Computed values

## orthorhombic N4ScTi3 (space group Cmmm), dilute Ru impurity
LDA results
Ru solution energy E_sol: 1.38 eV
E_sol(Ru) at the solubility limit: 1.38 eV
V(cell with one Ru solute) − V(pristine cell): 0.0 Å3